Simulation summary

* YNbO4 (space group P2/c), gap: HSE06, wavelength: 589, thickness: 500: r2SCAN with independent particles and HSE06's gap, where absorption reaches 1 per μm (remark: by direct transitions alone, 0.44 eV above the indirect gap) photon energy at α = 1 × 10⁴ cm⁻¹ 5.42 eV